| Compound | System | Theory | Remark | Result |
|---|---|---|---|---|
| dehydrated amorphous SiO2 with 1.4 free OH groups per nm² and strained, exposed Si atoms | reaction [C6H5N]H* + Hf(NMe2)4 → [C6H5N]Hf(NMe2)3* + HNMe2 (Hf(NMe2)4 = tetrakis(dimethylamido)hafnium) at a full inhibitor layer of aniline (bound by aniline → C6H6N* + H*; 1.4 per nm²), supercell area 1.45 nm², p_gas = 10 Pa | transition-state theory on r2SCAN+rVV10 | not checked against measurements; a higher saddle may lie on the way; an unconfirmed saddle; one patch of a glass that a learned potential made; the slab has a lower form; with estimated vibrations | log10 of the net rate per site in s⁻¹ at 150 °C, ignoring competing reactions -5.4; log10 of the net rate per site in s⁻¹ at 250 °C, ignoring competing reactions -3.0; log10 of the net rate per site in s⁻¹ at 350 °C, ignoring competing reactions -3.3 |
| amorphous HfO2 with 6.7×10¹⁴ OH/cm² | reaction O-H* + HfCl4 → O-HfCl3* + HCl at a full inhibitor layer of 1,3-dimethylimidazol-2-ylidene (bound by IMe + H* → C5H9N2*; 0.8 per nm²), supercell area 1.19 nm², p_gas = 10 Pa | transition-state theory on r2SCAN+rVV10 | not checked against measurements; from a constrained structure, not a true saddle; one patch of a glass that a learned potential made; the products lie above the transition state; with estimated vibrations | log10 of the net rate per site in s⁻¹ at 150 °C, ignoring competing reactions -6.2; log10 of the net rate per site in s⁻¹ at 250 °C, ignoring competing reactions -1.9; log10 of the net rate per site in s⁻¹ at 350 °C, ignoring competing reactions 1.0 |
| TiN (100), bare | reaction C2H5S* + H2 → EtSH + H* at a full inhibitor layer of ethanethiol (bound by EtSH → C2H5S* + ½ H2; 5.0 per nm²), supercell area 1.78 nm², p_gas = 10 Pa | transition-state theory on rev-vdW-DF2//r2SCAN+rVV10 | r2SCAN+rVV10 missed its lab check on layers' densities and losses; from a constrained structure, not a true saddle; the loss may only thin the layer; with estimated vibrations | log10 of the net rate per site in s⁻¹ at 150 °C, ignoring competing reactions -11.5; log10 of the net rate per site in s⁻¹ at 250 °C, ignoring competing reactions -8.0; log10 of the net rate per site in s⁻¹ at 350 °C, ignoring competing reactions -5.6; log10 of the net rate per site in s⁻¹ at 450 °C, ignoring competing reactions -3.9 |
| Cu (111), bare | reaction [C4H9O3P]H* + HfI4 → [C4H9O3P]HfI3* + HI at a full inhibitor layer of butylphosphonic acid (bound by BuPO3H2 → PC4H10O3* + ½ H2; 5.4 per nm²), supercell area 1.48 nm², p_gas = 10 Pa | transition-state theory on rev-vdW-DF2//r2SCAN+rVV10 | not checked against measurements; from a constrained structure, not a true saddle; the final products' energy is unknown; with estimated vibrations | log10 of the net rate per site in s⁻¹ at 150 °C, ignoring competing reactions -44.3; log10 of the net rate per site in s⁻¹ at 250 °C, ignoring competing reactions -36.1; log10 of the net rate per site in s⁻¹ at 350 °C, ignoring competing reactions -30.5 |
| Ru (0001), bare | reaction Ru(EtCp)2 → C14H17Ru* + H* (by C-H scission; Ru(EtCp)2 = bis(ethylcyclopentadienyl)ruthenium) at a full inhibitor layer of phenol (bound by phenol → C6H5O* + ½ H2; 2.5 per nm²), less one molecule per cell,, supercell area 1.57 nm², p_gas = 10 Pa | transition-state theory on rev-vdW-DF2//r2SCAN+rVV10 | not checked against measurements; an unconfirmed saddle; assumes that the H is carried off; with estimated vibrations | log10 of the net rate per site in s⁻¹ at 150 °C, ignoring competing reactions 1.4; log10 of the net rate per site in s⁻¹ at 250 °C, ignoring competing reactions 0.8; log10 of the net rate per site in s⁻¹ at 350 °C, ignoring competing reactions 0.5 |
| bare W(110) | reaction Hf(NMe2)4 → Hf(NMe2)3* + NMe2* (Hf(NMe2)4 = tetrakis(dimethylamido)hafnium) at a full inhibitor layer of 1-octanethiol (bound by OctSH → C8H17S* + ½ H2; 6.1 per nm²), 1.48 nm² cell, gas at 10 Pa | transition-state theory on rev-vdW-DF2//r2SCAN+rVV10 | not checked against measurements; from a constrained structure, not a true saddle; the final products' energy is unknown; the inhibitors move aside, over an unknown barrier; with estimated vibrations | log10 of the net rate per site in s⁻¹ at 150 °C, ignoring competing reactions -185.4; log10 of the net rate per site in s⁻¹ at 250 °C, ignoring competing reactions -151.3; log10 of the net rate per site in s⁻¹ at 350 °C, ignoring competing reactions -128.1 |